[DFT (r2SCAN)] Cu2Na2NpSe4 (space group C2/m): magnitude of the Cu quadrupole coupling constant = 7.43 MHz, highest nuclear quadrupole resonance frequency of copper = 4.18 MHz
[DFT (r2SCAN)] ZrAl2Si (space group I4/mmm): magnitude of the Al quadrupole coupling constant = 0.968 MHz, highest nuclear quadrupole resonance frequency of aluminum = 0.291 MHz, Si-site V_zz = 6.53 ×10²¹ V/m², silicon electric field gradient (EFG) asymmetry parameter = 0.00
[r2SCAN+rVV10] BiBr8InSn2 (space group P-1): magnitude of the In quadrupole coupling constant = 56.7 MHz, highest nuclear quadrupole resonance frequency of indium = 9.38 MHz, Sn-site V_zz = -9.17 ×10²¹ V/m², tin electric field gradient (EFG) asymmetry parameter = 0.14
[DFT (r2SCAN)] Ba2C6CaN6O6 (space group R-3): magnitude of the O quadrupole coupling constant = 7.49 MHz, highest nuclear quadrupole resonance frequency of oxygen = 2.00 MHz, N-site V_zz = -5.54 ×10²¹ V/m², nitrogen electric field gradient (EFG) asymmetry parameter = 0.87, magnitude of the N quadrupole coupling constant = 2.74 MHz, highest nuclear quadrupole resonance frequency of nitrogen = 2.64 MHz
[DFT (r2SCAN)] La8CoIn3 (space group P63mc): magnitude of the In quadrupole coupling constant = 61.7 MHz, highest nuclear quadrupole resonance frequency of indium = 10.1 MHz
[DFT (r2SCAN)] InNiZr (space group P-62m): magnitude of the In quadrupole coupling constant = 97.2 MHz, highest nuclear quadrupole resonance frequency of indium = 15.3 MHz
[DFT (r2SCAN)] AsNaO6Te (space group P-31c): magnitude of the O quadrupole coupling constant = 7.34 MHz, highest nuclear quadrupole resonance frequency of oxygen = 1.95 MHz
[r2SCAN+rVV10] AlBiCl4Te (space group I-4): magnitude of the Al quadrupole coupling constant = 3.66 MHz, highest nuclear quadrupole resonance frequency of aluminum = 1.02 MHz, Te-site V_zz = 9.22 ×10²¹ V/m², tellurium electric field gradient (EFG) asymmetry parameter = 0.25
[r2SCAN+U] HgInNpI6 (space group P312): magnitude of the I quadrupole coupling constant = 568 MHz, highest nuclear quadrupole resonance frequency of iodine = 158 MHz
[DFT (r2SCAN)] AlGa2Mg (space group P4/mmm): magnitude of the Ga quadrupole coupling constant = 11.9 MHz, highest nuclear quadrupole resonance frequency of gallium = 6.15 MHz, Al-site V_zz = 0.42 ×10²¹ V/m², aluminum electric field gradient (EFG) asymmetry parameter = 0.00, magnitude of the Al quadrupole coupling constant = 1.49 MHz, highest nuclear quadrupole resonance frequency of aluminum = 0.448 MHz
[DFT (r2SCAN)] La2ThRe2N6 (space group I4/mmm): magnitude of the Th quadrupole coupling constant = 814 MHz, highest nuclear quadrupole resonance frequency of thorium = 244 MHz, Re-site V_zz = 32.5 ×10²¹ V/m², rhenium electric field gradient (EFG) asymmetry parameter = 0.00, magnitude of the Re quadrupole coupling constant = 1523 MHz, highest nuclear quadrupole resonance frequency of rhenium = 457 MHz
[DFT (r2SCAN)] AlPtZn (space group Cmcm): magnitude of the Al quadrupole coupling constant = 1.86 MHz, highest nuclear quadrupole resonance frequency of aluminum = 0.523 MHz